Calculations on the calcium–lithium complex (Ca_Ga–Li_Ga) in GaN (charge -2, Cs symmetry) with DFT-r2SCAN (remark: the defect has a further local mode, which wasn't calculated; further local modes may be missing) yield a mean Li–N distance (defect Li to 4 N neighbours) of 2.006 Å and a total spin moment m_spin of 1 μ_B.